| formula | symmetry | system | theory | result |
|---|---|---|---|---|
| CrTiNbO6 | P312, trigonal | - | HSE | theoretical least direct gap 3.33 eV |
| PbSeO3 | R3m | - | DD-r2SCANH with spin-orbit coupling | excess of the least direct gap over the band gap by DD-r2SCANH 0.00 eV |
| Li2Au | Fm-3m, cubic | - | GGA-PBEsol | theoretical band gap 0.0 eV |
| MnFeSi2 | P21 | (100) surface | r²SCAN | work function 4.5 eV |
| LiPtTe | F-43m | - | r2SCAN+rVV10 | net magnetic moment 0.0 μB per atom |
| Sr2Hf7O16 | R-3 | - | HSE | lattice thermal conductivity along a at 300 K by the Boltzmann equation in HSE06 5.35 W/(m K); lattice thermal conductivity along b at 300 K by the Boltzmann equation in HSE06 5.35 W/(m K); lattice thermal conductivity along c at 300 K by the Boltzmann equation in HSE06 6.30 W/(m K); free path beyond which half of the heat is carried at 300 K by the Boltzmann equation in HSE06 41.5 nm; mean lattice thermal conductivity with one isotope of each element at 300 K by the Boltzmann equation in HSE06 5.67 W/(m K); share of the heat-carrying phonons' scattering that is by four-phonon collisions at 300 K by the Boltzmann equation in HSE06 4.3 % |
| LaBi2 | C2/m, monoclinic | - | r²SCAN | logarithmic mean energy of the phonons that couple in r2SCAN 7.5 meV; London penetration depth without defects in r2SCAN 51 nm; coherence length without defects in r2SCAN 2076 nm; product of λ and the phonons' mean square energy in r2SCAN 36 meV² |
| Sc5Se4S2 | C2/m, monoclinic | - | r²SCAN | theoretical band gap 0.0 eV |
| GeF2 | P212121, orthorhombic | - | r2SCAN+D4 | net magnetic moment 0.0 μB per atom |
| Al20Si4P15 | Pmma | wavelength: 555, thickness: 200 | GGA-PBEsol | least plasma energy over polarisations 0.01 eV; ratio of the second-greatest to the greatest of the three principal plasma energies 0.91; reflectance at 555 nm 33 %; plasmonic quality −ε1/ε2 at 555 nm 0.00; lightness L* 63; redness a* -1 |
| TiSiSe3 | C2/m, monoclinic | - | r2SCAN+rVV10 | density 4.53 g/cm³; cohesive energy 4.46 eV/atom |
| CsB2AsO6 | Pna21, orthorhombic | - | r²SCAN | formation energy -2.1 eV per atom |